Ag₂CdSiTe₄ (space group I4̄2m, no. 121) was studied in the Wannier-Mott model (on r2SCAN's masses and permittivity), where its Wannier-Mott exciton binding energy equals 0.010 eV and its exciton Bohr radius (Wannier-Mott model) equals 75.1 angstrom.